DFT results

r2SCAN+rVV10 run on Sn₃In₂Br₈ (C2/m, no. 12) finished: average partial charge on indium by Bader partitioning = 0.74 e, average partial charge on tin by Bader partitioning = 1.17 e, average partial charge on bromine by Bader partitioning = -0.62 e
r2SCAN run on Al₈AgPd₂ (C2/m, no. 12) finished: imaginary dielectric function ε_2 (interband only) at 3 eV = 21, imaginary dielectric function ε_2 (interband only) at 5 eV = 4.8
r2SCAN run on UHfN2 (R-3m) finished: CIELAB lightness = 72, CIE a* = 4, b* (CIELAB color) = 16, C* value in CIELAB color space = 17
r2SCAN+rVV10 run on beryllium phosphinate (P4₁2₁2, no. 92) finished: modulus of rigidity = 9.7 GPa, elastic modulus = 25.7 GPa, Poisson's ratio = 0.32, volumetric mass density = 1.94 g/cm³, bulk modulus −V(∂P/∂V) = 22.4 GPa, A^U = 0.81
r2SCAN run on titanium monoaluminide (Cmcm, no. 63) finished: mean ε2 over 800–2500 nm (interband only, no Drude term) = 26
r2SCAN+rVV10 run on ZnRbBr₃ (Cmc2₁, no. 36) finished: a-axis hole mass m_h,a = 0.83 m₀, hole mass along the b-axis = 9.9 m₀, hole effective mass along [001] = 9.9 m₀
r2SCAN run on Sr₃Si₅ (Cmcm, no. 63) finished: cell volume per atom = 24.5 Å3/atom
r2SCAN run on HfCuAu (P4/mmm) finished: number of 5d electrons per hafnium atom in filled states = 3.2, normalized first moment of the occupied Hf 5d projected density of states about E_F = -3.15 eV, number of 3d electrons per copper atom in filled states = 9.7, normalized first moment of the occupied Cu 3d projected density of states about E_F = -3.68 eV, number of 5d electrons per gold atom in filled states = 9.5, normalized first moment of the occupied Au 5d projected density of states about E_F = -5.96 eV
r2SCAN run on hafnium(IV) oxide (C2/m, no. 12) finished: E_form = -3.68 eV per atom [experimental value: HfO2 (phase not stated): formation enthalpy -1120 kJ/mol (298 K)]
r2SCAN run on PdIr₂Mg₂Sc₅ (P4/mbm, no. 127) finished: DOS at E_F with SOC = 0.85 per eV per atom
r2SCAN run on CuIrCo₂Zr₈ (C222, no. 21) finished: magnetization = 0.021 T, Fermi-level spin polarization = -1 %
r2SCAN run on V₂CuAgO₆ (C2/c, no. 15) finished: electron m* at 10° relative to the a–b plane normal = 1.7 m₀, electron mass parallel to the b-axis = 3.6 m₀, conduction-band effective mass at 10° from the a axis = 3.8 m₀
r2SCAN run on In₂TaTi (P4/mmm, no. 123) finished: stiffness matrix element C11 = 242 GPa, stiffness matrix element C12 = 36.3 GPa, stiffness matrix element C13 = 83.6 GPa, stiffness matrix element C33 = 168 GPa, stiffness matrix element C44 = 82.2 GPa, stiffness matrix element C66 = 26.9 GPa
r2SCAN run on Ni₄BaAs₂ (Cmmm, no. 65) finished: magnitude of the As quadrupole coupling constant = 1.15 MHz, maximum arsenic nuclear quadrupole resonance (NQR) frequency = 0.631 MHz
r2SCAN run on Cu₃Zr₂Sc (P4/mmm, no. 123) finished: average volume of scandium atoms by Bader partitioning = 11.6 Å3, average volume of zirconium atoms by Bader partitioning = 15.9 Å3, average volume of copper atoms by Bader partitioning = 20.0 Å3
r2SCAN+rVV10 run on bismuth tetrathiophosphate (Ibca, no. 73) finished: m_e* = 0.49 m₀
r2SCAN run on GaZnAu (F4̄3m, no. 216) finished: number of 5d electrons per gold atom in filled states = 9.6, normalized first moment of the occupied Au 5d projected density of states about E_F = -5.47 eV, number of 3d electrons per zinc atom in filled states = 10, normalized first moment of the occupied Zn 3d projected density of states about E_F = -7.50 eV, number of 4s electrons per gallium atom in filled states = 1.5, normalized first moment of the occupied Ga 4s projected density of states about E_F = -6.24 eV
r2SCAN+rVV10 run on K3BAs2 (C2/c) finished: number of 3p electrons per potassium atom in filled states = 6.0, potassium 3p band centre (filled states only, valence band top at zero) = -14.48 eV, number of 2p electrons per boron atom in filled states = 2.5, number of 4s electrons per arsenic atom in filled states = 1.6, arsenic 4s band centre (filled states only, valence band top at zero) = -9.73 eV, number of 4p electrons per arsenic atom in filled states = 4.1
r2SCAN run on Cr₃Ti₂Si (R3̄m, no. 166) finished: plasma frequency ω_p = 4.02 eV, Fermi velocity v_F (rms) = 3.00 ×10⁵ m/s, product of electrical resistivity ρ and carrier mean free path λ = 9.86 ×10⁻¹⁶ Ω m², minimum plasma frequency = 3.91 eV, ħω_p (max) = 4.07 eV, ρλ along the most favorable axis = 9.61 ×10⁻¹⁶ Ω m²
r2SCAN run on Zn₁₀LaBa (Pmmm, no. 47) finished: CIELAB lightness = 85, CIE a* = -3, b* (CIELAB color) = 1, C* value in CIELAB color space = 3
r2SCAN+rVV10 run on titanium(IV) selenide (P6₃mc, no. 186) finished: number of 3d electrons per titanium atom in filled states = 2.7, normalized first moment of the occupied Ti 3d projected density of states about E_F = -3.05 eV, number of 4p electrons per selenium atom in filled states = 4.5, normalized first moment of the occupied Se 4p projected density of states about E_F = -3.03 eV
r2SCAN run on FeMnRb₂H₆ (P3̄m1, no. 164) finished: zz component of the Rb electric-field-gradient tensor in its principal axis system = 5.23 ×10²¹ V/m², quadrupole asymmetry parameter for rubidium = 0.00, magnitude of the Rb quadrupole coupling constant = 16.9 MHz, maximum rubidium nuclear quadrupole resonance (NQR) frequency = 8.44 MHz, zz component of the Mn electric-field-gradient tensor in its principal axis system = -13.5 ×10²¹ V/m², quadrupole asymmetry parameter for manganese = 0.00
r2SCAN + spin-orbit coupling run on RhMnAgCl₆ (P3̄1c, no. 163) finished: magnetocrystalline anisotropy energy per unit volume = -0.024 MJ/m³, magnetic anisotropy ΔE = -0.030 meV per magnetic atom
r2SCAN+rVV10 run on C₈H₁₀Br₂MnN₄O₂ (C2/c, no. 15) finished: ⟨μ_spin(Mn)⟩ including induced moments = 5 μB
r2SCAN run on Fe₆Ge₂C (P4/mmm, no. 123) finished: CIELAB lightness = 76, CIE a* = 2, b* (CIELAB color) = 2, C* value in CIELAB color space = 3
r2SCAN run on distrontium stannate (Cmce, no. 64) finished: zz component of the Sr electric-field-gradient tensor in its principal axis system = -5.43 ×10²¹ V/m², quadrupole asymmetry parameter for strontium = 0.38, magnitude of the Sr quadrupole coupling constant = 40.0 MHz, maximum strontium nuclear quadrupole resonance (NQR) frequency = 6.59 MHz, zz component of the Sn electric-field-gradient tensor in its principal axis system = -7.30 ×10²¹ V/m², quadrupole asymmetry parameter for tin = 0.21
r2SCAN+rVV10 run on ZrMnSr₂Se₅ (Cmc2₁, no. 36) finished: energy above the convex hull = 22 meV/atom, E_coh = 4.75 eV per atom, volumetric mass density = 5.10 g/cm³
r2SCAN run on Re₂Lu (P6₃/mmc, no. 194) finished: modulus of rigidity = 71.7 GPa, elastic modulus = 195 GPa, Poisson's ratio = 0.36, volumetric mass density = 16.9 g/cm³, bulk modulus −V(∂P/∂V) = 228 GPa, A^U = 0.25
r2SCAN run on LiAl(CN2)2 (Pbcn) finished: average partial charge on lithium by Bader partitioning = 0.91 e, average partial charge on aluminum by Bader partitioning = 2.56 e, average partial charge on carbon by Bader partitioning = 1.82 e, average partial charge on nitrogen by Bader partitioning = -1.78 e
HSE06 run on NiMgPbO₄ (Imma, no. 74) finished: calculated min. direct gap = 1.95 eV, calculated band gap including spin-orbit coupling = 1.97 eV
r2SCAN+rVV10 run on Cs₃H₂I₃ (P1̄, no. 2) finished: calculated min. direct gap (incl. SOC) = 4.20 eV
r2SCAN run on Mg2SnO4 (Pbam) finished: stiffness matrix element C44 = 107 GPa, stiffness matrix element C55 = 44.9 GPa, stiffness matrix element C66 = 102 GPa